Calculated properties

* YbO in Fm-3m, (331) surface: r2SCAN+rVV10 γ_surf 1.7 J m⁻²
* (010)-oriented SrLaMnNbO6 surface in Pc, #7: DFT (r2SCAN) γ_surf 1.0 J m⁻²